Calculated properties

Calculations on Cd2Br5(CN) (Cm) with HSE06 yield a theoretical Eg of 2.6 eV.
Calculations on Cs2Bi2ZnS5 (Pnma) with r2SCAN+rVV10 yield an E_form of -1.0 eV per atom.